DFT results

NaLiO2(11-20) surface (space group P63/mmc), 6.6 Å film; WC; EA: 1.5 eV
LaPd2Zn2 (space group Fmmm); BEEF-vdW; mean density of states in a window of roughly ±0.4 eV centred on EF: 0.521 states/eV per atom
Sn4S3Se3Te2 (space group Pm), As-on-S substitution (As_S) (site 3 of 3), 1 in 6; SevenNet-l3i5 (machine-learned potential) (remark: doubtful: it includes the strain energy of another functional's geometry); ΔE_sub: 0.9 eV
Sc2TiAs3 (space group I4/mmm); SevenNet-0 (machine-learned potential); lowest zone-centre optic mode frequency (negative when imaginary): 53.00 1/cm